Compound; Symmetry; System; Method; Remark; Result
Co3Cu3Al2; Amm2; +1.5% biaxial strain in the (001) plane, other dimensions held; EAM (force field); -; "strain-induced change in total energy 3.591 meV per atom; ⟨σ_∥⟩ (tension positive) 2.968 GPa"
GaYCl₆; R3̄; same cell size and shape as BiGaCl₆; HSE06; -; K_0 20 GPa
ZnLiBN₂; I4̄m2; -; HSE06; -; elastic-constant Debye temperature T_D 462.7 K
AlGa4NP4; R3m; -; LDA; doubtful: it includes the strain energy of another functional's geometry; heat of formation -0.5 eV atom⁻¹